DFT results

With rev-vdW-DF2, we obtain for Al(iPr-amd)(CH3) adsorbed on Al/Cu-terminated η2-CuAl(001) (axes b < c < a) (iPr-amd: N,N'-diisopropylacetamidinate) a Al-N bond length within the adsorbate of 1.97 Å and a longest C-N bond length within the adsorbate of 1.57 Å.